crystal  symmetry  case  method  tensile Cauchy stress σ at a strain of 8.8% [GPa]  tensile Cauchy stress σ at a strain of 10% [GPa]
hexagonal cobalt  P63/mmc, No. 194  tensile axis ∥ [2-1-10], all other σij = 0  PBEsol  13.2  12.8